r2SCAN meta-GGA predicts that As_Si (site 4 of 5) in Si5C3 [Pm, monoclinic] (1/20 substitution) has a N(E) within ~0.4 eV of E_F of 0.136 states/eV per atom.

GGA-PBE gives Zr_Hf^{×} in ordered Hf0.5Zr0.5C [P4/mmm, tetragonal] (32-atom supercell) a N(E) within ~0.4 eV of E_F of 0.149 states/eV per atom.

DFT-LDA predicts that PbSiGe2 [R3m, rhombohedral] has a N(E) within ~0.4 eV of E_F of 0.170 states/eV per atom.

r2SCAN meta-GGA gives V_B^{×} (site 2 of 3) in molybdenum diboride [P63/mmc, hexagonal] (48-atom supercell) a N(E) within ~0.4 eV of E_F of 0.286 states/eV per atom.

GGA-PBEsol gives Au_Pd (site 1 of 4) in BaPd2SbBi [Pmm2, orthorhombic] (25% Au doping) a N(E) within ~0.4 eV of E_F of 0.464 states/eV per atom.

GGA-PBE gives Na_i^{×} in CoMnNa2As2 [P-4m2, tetragonal] (24-atom supercell) (remark: doubtful) a N(E) within ~0.4 eV of E_F of 0.570 states/eV per atom, a spin polarization around the Fermi energy of 26.38 %, a total spin moment m_s of the cell of 8.522 μB and a highest spin moment of any atom of 2.998 μB.

GGA-PBEsol predicts that H_C in Al2Zr4CN [P-3m1, trigonal] (1/4 substitution) has a N(E) within ~0.4 eV of E_F of 0.465 states/eV per atom.

PBE+D3 predicts that In4CN3 [Pm-3m, cubic] has a N(E) within ~0.4 eV of E_F of 0.312 states/eV per atom.

GGA-PBEsol predicts that V_C^{×} (next to 3 Si and 1 Ta) in TaSiC2 [P63mc, hexagonal] (32-atom supercell) has a N(E) within ~0.4 eV of E_F of 0.412 states/eV per atom.

GFN1-xTB (tight binding) predicts that NbMoSe4 [P-6m2] (remark: doubtful: it relaxed to a cell whose proportions differ from the given one's by over 8%) has a N(E) within ~0.4 eV of E_F of 0.551 states/eV per atom.

DFT-LDA predicts that C15 Zn2Hf [Fd-3m, cubic] has a N(E) within ~0.4 eV of E_F of 0.925 states/eV per atom.

DFT-LDA predicts that VLaGe3 [P63/mmc, hexagonal] has a N(E) within ~0.4 eV of E_F of 0.488 states/eV per atom.